Simulation summary

* Cd5Hg3Te8 [P-4], neutral Cd vacancy (site 1 of 4), 32-atom cell, from the pure elements: DFT-PBEsol formation energy 2.14 eV
* Mg3Y2Si3N8 [Pm], neutral Vac_N center (site 4 of 6), 32-atom supercell, referenced to the pure elements: r2SCAN+D3(BJ) (remark: doubtful: it includes the strain energy of another functional's geometry) formation energy 3.84 eV
* TlNiGaF6 [P312], neutral Vac_F center, 27-atom supercell, referenced to the pure elements: DFT (r2SCAN) formation energy 5.27 eV
* RuIn2BiO8 [Cmmm], neutral Vac_In center, 24-atom supercell, referenced to the pure elements: r2SCAN+D3(BJ) (remark: doubtful: it includes the strain energy of another functional's geometry) formation energy 7.61 eV